First-principles data

GeSbF$_{5}$ in #1 was studied in vdW-DF3-opt2 (remark: doubtful: it relaxed to a cell whose proportions differ from the given one's by over 8%), where its ΔE$_{f}$ equals -2.31 eV atom⁻¹.

CaRhBi in #62 was studied in PET-OMAD-S (machine-learned potential), where its ΔE$_{f}$ equals -0.60 eV atom⁻¹.

Within SCAN, RhGa4 in P-421c (remark: doubtful: it includes the strain energy of another functional's geometry) is found to have a ΔE$_{f}$ of -0.34 eV atom⁻¹.

Within SevenNet-0 (machine-learned potential), Zr$_{3}$Pd$_{4}$Sb$_{2}$As$_{2}$ in #121 is found to have a ΔE$_{f}$ of -0.71 eV atom⁻¹.

Within r2SCAN+rVV10, Mg$_{2}$RhAl$_{3}$ in #166 (remark: doubtful: it includes the strain energy of another functional's geometry) is found to have a ΔE$_{f}$ of -0.45 eV atom⁻¹.

Pt2Se3S in P-3m1 was studied in rev-vdW-DF2, where its ΔE$_{f}$ equals -0.40 eV atom⁻¹.

Sr4Au4BiSb in P4/m was studied in r2SCAN+SOC, where its ΔE$_{f}$ equals -0.82 eV atom⁻¹.

Rb3Na6Sb2AsO12 in I222 was studied in r²SCAN, where its ΔE$_{f}$ equals -1.82 eV atom⁻¹.

FePd$_{3}$Pt in #8 was studied in HSE, where its ΔE$_{f}$ equals -0.30 eV atom⁻¹.

Within BEEF-vdW, Zr4NiAg in P4/mcc (remark: doubtful: it includes the strain energy of another functional's geometry) is found to have a ΔE$_{f}$ of -0.13 eV atom⁻¹.

Ga$_{2}$In$_{6}$Sb$_{5}$PAs$_{2}$ in #8 was studied in OFR2 (remark: doubtful: it includes the strain energy of another functional's geometry), where its ΔE$_{f}$ equals -0.19 eV atom⁻¹.

Sc$_{4}$BiTe$_{3}$ in #47 was studied in OFR2 (remark: doubtful: it includes the strain energy of another functional's geometry), where its ΔE$_{f}$ equals -1.10 eV atom⁻¹.